Task: estimate the HSE06 hybrid DFT result for Nb on Zr's site next to Y on Zr's site in monoclinic ZrO2 (P21/c) (charge +1, spin 1/2, about C1 symmetry, nucleus: Nb with 7 O at 1.89 to 2.28 Å, part of the defect, 3.69 Å from the atom with the most spin) (remark: transition-metal guests' couplings missed their lab check).
Answer: principal ⁹³Nb hyperfine value (smallest in size) -1.13 MHz, principal ⁹³Nb hyperfine value (middle in size) -2.13 MHz, principal ⁹³Nb hyperfine value (largest in size) -2.44 MHz and core-polarization part of the isotropic ⁹³Nb hyperfine coupling 0.08 MHz